Computed values

Ge2Si7Sn5 in R3m, at 2 gigapascals by r2SCAN => length of lattice vector a 4.121 Å, c-axis lattice parameter 70.71 Å, D_calc 4.481 g cm⁻³, nearest-neighbor distance averaged over all atoms 2.456 Å, shortest Si–neighbor distance in the first coordination shell 2.326 Å, longest Si bond length in the first coordination shell 2.572 Å
AlCu4Li in C2/m, under uniaxial strain of +2% in the [001] direction, other dimensions fixed by HISS (remark: doubtful: it relaxed to a cell whose proportions differ from the given one's by over 8%) => calculated VBM–CBM gap 0.00 eV
NbPt3S8 in C2/m by MACE-MPA-0 (machine-learned potential) (remark: doubtful: it includes the strain energy of another functional's geometry) => formation energy from the elements -0.44 eV per atom
Al4As2NP in P3m1 by GFN1-xTB (tight binding) => compression modulus 72 GPa
Co4Ti5W in P4/mmm by r2SCAN => formation energy from the elements -0.22 eV per atom
C3Si5 in P-4m2, at 6 gigapascals by HSE06 => calculated VBM–CBM gap 0.00 eV
InLaZn2 in Cmcm by PBEsol => density of states within about 0.2 eV of the Fermi energy 0.350 states/eV per atom
CuPd2Sn in P4/mmm, at 4 gigapascals by SevenNet-l3i5 (machine-learned potential) => wavenumber of the lowest-lying optical phonon at the Brillouin zone centre (negative if imaginary) 83.05 cm-1
Ti4MoRh3 in P4/mmm by PET-OMat-S (machine-learned potential) => formation energy from the elements -0.63 eV per atom
CN3Ru2V2 in Cmmm by r2SCAN => D_calc 7.933 g cm⁻³, nearest-neighbor distance averaged over all atoms 2.068 Å, length of lattice vector a 6.016 Å, b 8.320 Å, c-axis lattice parameter 2.995 Å, ⟨d⟩ from the Ru site to its 6 NNs 2.109 Å
TlCaSbCl6 in P312, on the lattice of CsCaSbCl6 by B3PW91 => calculated minimum direct band gap 4.634 eV
BCu2GaSe4 in Ama2 by PBEsol => density of states within about 0.4 eV of the Fermi energy 0.114 states/eV per atom
ScHfNO2 in I212121, +2% biaxial strain in the (001) plane by mBJ => orientationally averaged effective hole mass (harmonic average) 1.121 m_0
Y5ScNi2Zn4 in C2/m, +3% biaxial strain in the (001) plane, other dimensions held by PET-OMAD-S (machine-learned potential) => strain energy Es 16.96 meV/atom, direction-averaged in-plane stress σip (positive for tension) 4.233 GPa
distorted-rutile NbO2 in I4_1/a, at 6 gigapascals by CAM-B3LYP => wavenumber of the lowest-lying optical phonon at the Brillouin zone centre (negative if imaginary) 75.32 cm-1
Fe2Ir4Pt3 in C2/m by HISS (remark: not the ground state) => calculated VBM–CBM gap 0.00 eV